Calculated properties

Compound & Symmetry & Functional & Result \\
\hline
Mn₄OSe₃ & R3m & hybrid DFT (HSE06) & computed lowest direct bandgap 2.48 eV \\
In₆O₁₂Te & R3̄ & hybrid DFT (HSE06) & computed lowest direct bandgap 2.98 eV; bandgap calculated with spin–orbit coupling (SOC) 2.98 eV; mass per unit volume 7.19 g/cm^3; decomposition energy (negative if stable) 13 meV atom⁻¹ \\